First-principles data

4H-CSi, B–O complex (B_C–O_C), 4H host, defect with charge +1 and Cs point-group symmetry
functional: HSE06 at r²SCAN's lattice
average B–Si bond length over 3 bonds to the defect B: 1.889 Å
average O–Si bond length over 3 bonds to the defect O: 1.916 Å

Si, B–Zn complex (B_Si–Zn_Si), -1 charge state, C_3v configuration
functional: RPBE at r²SCAN's lattice
B–Si separation averaged over 3 neighbours of the defect's boron atom (64-site supercell, single-k-point sampling): 2.036 Å